We ran DFT (PBEsol) on a 2D slab of ordered AlSe0.5S0.5 and found that its ionisation energy is 6.01 eV. When the (010) In2AlP3 surface in #44 (6.1 Å film) is calculated with HSE06@PBE, the ionisation energy is 5.66 eV. When a 2D slab of PbBr2 in #166 (1 layer) is calculated with DFT-LDA, the ionisation energy is 7.30 eV. We ran r2SCAN+D3(BJ) on a sheet of Bi2Te3 in R-3m (3 layers) and found that its ionisation energy is 4.99 eV. As measured, Bi2Te3 (R-3m) has an ionisation energy of 5.3 eV (photoemission threshold). We ran DFT-LDA on the (11-20) ordered AlP0.5As0.5 surface in #156 (7.9 Å film) and found that its ionisation energy is 5.78 eV. When the (110) zincblende TiC surface in #216 (11.7 Å film) is calculated with DFT (PBE), the ionisation energy is 3.50 eV. When the (110) InTe surface in #12 (8.3 Å film) is calculated with DFT (PBEsol), the ionisation energy is 5.19 eV. When the (0001) surface of AuCu3O2 in R-3m (8.7 Å film) is calculated with DFT (PBEsol), the ionisation energy is 5.35 eV. We ran DFT (PBEsol) on a (10-10) film of LiCl (about 14 Å thick) and found that its ionisation energy is 7.48 eV. When the (010) ordered Cd0.75Zn0.25S0.5Se0.5 surface in #8 (10.4 Å film) is calculated with HSE06@PBE, the ionisation energy is 6.42 eV. When the (100) theta-Al2O3 surface (17.4 Å film) is calculated with DFT (PBE), the ionisation energy is 6.83 eV. We ran revPBE+D3(BJ) on a 2D slab of ZnGa2S4 in #166 (1 layer) and found that its ionisation energy is 5.16 eV. When the (100) BaLi2GeS4 surface in #121 (10.0 Å film) is calculated with r2SCAN meta-GGA, the ionisation energy is 6.36 eV. We ran DFT (PBEsol) on the (010) TiSiN2O surface in #9 (8.7 Å film) and found that its ionisation energy is 5.17 eV. When the (010) ordered AlP0.4As0.4Sb0.2 surface in #44 (4.0 Å film) is calculated with DFT-LDA, the ionisation energy is 5.08 eV. When a (11-20) film of In2GaAs3 (about 11 Å thick ({110} on the underlying cubic axes)) is calculated with HSE06@PBE, the ionisation energy is 5.24 eV.